## In$_2$Pd$_2$Sc in R$\bar{3}$m
DFT-r2SCAN results
energy of formation: -0.66 eV per atom

## Ge$_3$Rh$_5$ in Pbam
DFT-r2SCAN results
energy of formation: -0.47 eV per atom

## BrHgK in P4/nmm
r²SCAN+rVV10 results
energy of formation: -1.19 eV per atom

## H$_6$N$_4$O$_4$Pd in P$\bar{1}$
r²SCAN+rVV10 results
energy of formation: -0.44 eV per atom

## Al$_2$TiV$_3$ in P4/nmm
DFT-r2SCAN results
energy of formation: -0.25 eV per atom

## AuPdPtZn in F$\bar{4}$3m
DFT-r2SCAN results
energy of formation: -0.29 eV per atom

## monoclinic CuMg(SeO₃)₂ in C2/m, No. 12
r²SCAN+U results
energy of formation: -1.34 eV per atom

## Au$_5$InSb in P4/mmm
DFT-r2SCAN results
energy of formation: -0.03 eV per atom